Computed values

amorphous InGaZnO$_{4}$ surface at a coverage of 6.9 OH per nm², surface Zn atom (bonded to 4 O; 2.6 Å below the adsorbate-free surface's top heavy atom) beside reacted Zr(NEtMe)4 (turned into C12H33N4Zr (with H from the slab, on Ga and O)), adsorbate coverage of 0.43 per nm²; HSE06 ΔSCF on r2SCAN+rVV10 geometries (remark: its lab check passed, but had no case like this; one small patch, and a learned potential made the glass; the surface is metastable, as it has a lower form; its calibration, in a metal, may not carry over; other products may be lower); core-level Zn 2p3/2 binding energy (from the vacuum level of the adsorbate-free surface, calibrated to one measured line) 1026.24 eV
a single Ag adatom on Mo(110) under 1.5% of biaxial compression; transition-state theory on PBEsol with r2SCAN+rVV10's prefactor (remark: not checked against measurements); rate per path of hopping in the easiest direction (25 °C) 5.3e+08 s⁻¹; rate per path of hopping in the easiest direction (100 °C) 2.3e+09 s⁻¹; rate per path of hopping in the easiest direction (250 °C) 1.2e+10 s⁻¹; rate per path of hopping in the easiest direction (400 °C) 2.9e+10 s⁻¹
4H-silicon carbide (P6$_{3}$mc, no. 186), B$_{\mathrm{C}}$-Mg$_{\mathrm{Si}}$ complex, 4H polytype, charge 0, spin 1/2, on the hexagonal site of Si and the quasi-cubic site of C, about C1 symmetry, nucleus: Si with 4 C at 1.86 to 1.89 Å, 1.86 Å from the atom with the most spin, the lower in isotropic coupling's size of 2 such; PBEsol on HSE06 geometries (remark: this charge is never the stable one; the isotropic part lacks core polarization); isotropic ²⁹Si hyperfine coupling a 13.1 MHz; axial ²⁹Si hyperfine coupling b (A∥ = a + 2b) 0.20 MHz
OH-terminated amorphous SiO$_{2}$ (4.1 OH nm⁻²), band of the Si-O stretch of OH bonded to Si (3 modes per cell) at the reacting site before the step O-H* + O-Hf(OH)3* → (O)2Hf(OH)2* + H2O (earlier: HfCl4 binds at O-H and loses Cl as HCl, then H2O replaces the grafted group's Cl with OH, releasing HCl (three times)), 1.5 nm² per periodic cell; DFT-PBEsol (remark: not checked against measurements; one small patch, and a learned potential made the glass); infrared intensity (per cell, field normal to the surface) 62 km/mol
Si$_{3}$N$_{4}$/Al$_{0.25}$Ga$_{0.75}$N stack with interfaces on the polar Al$_{0.25}$Ga$_{0.75}$N faces, Si atom (bonded to 4 N at 1.68 to 1.85 Å; 2.4 Å from the defect's centre; 1.6 Å into the amorphous Si3N4 from the interface at the N face (000-1) of Al0.25Ga0.75N) at an N vacancy (charge +3; 0.8 Å into the Al0.25Ga0.75N from the interface at the N face (000-1) of Al0.25Ga0.75N) in a stack; PBEsol ΔSCF on HSE06 geometries (remark: atoms' shifts narrowly missed their lab check; one small model of the interface; a final state kept from drawing electrons into an empty level; the frozen core made Si's shifts 12% too large in test molecules); core-level Si 2p binding-energy shift (relative to the same atom without the defect) 1.43 eV; initial-state part of the Si 2p shift (relative to the same atom without the defect) 1.49 eV; final-state (screening) part of the Si 2p shift (relative to the same atom without the defect) -0.06 eV
periclase (magnesium oxide), B$_{\mathrm{Mg}}$ center, total magnetic moment 0 μB for q = +1 and 1 μB for q = 0; DFT-r2SCAN (remark: this method missed its lab check); transition level above valence band (+1/0) 4.74 eV; transition level below conduction band (+1/0) 0.95 eV
HBr adsorbed at a fluorinated α-Al$_{2}$O$_{3}$(1$\bar{1}$02) surface carrying 8.2 singly coordinated and 8.2 bridging F atoms per nm², non-dissociative adsorption, θ = 0.82 nm⁻²; r2SCAN+rVV10 (remark: not checked against measurements; the surface is metastable, as it has a lower form); adsorption energy (negative if bound) -0.24 eV
near-interfacial In_i defect in an a-Al$_{2}$O$_{3}$/a-InGa$_{3}$Zn$_{2}$O$_{8}$ stack, 2.8 Å into the amorphous InGa3Zn2O8 from interface 1, bonded to 6 O at charge +3, bonded to 1 Ga + 3 O at charge +1; DFT-HSE06 (remark: one site in one model; one charge is only metastable; the glass itself may hold the carrier; includes a wider rearrangement of the stack; not converged with the cell's size; this method missed its lab check; includes rebonding); vertical level above valence band of amorphous InGa3Zn2O8 (charge +2 to +3) 1.66 eV; relaxation energy after the vertical transition (charge +2 to +3) 1.32 eV; mass-weighted displacement ΔQ between the charge states (+3/+2) 14.4 amu^½ Å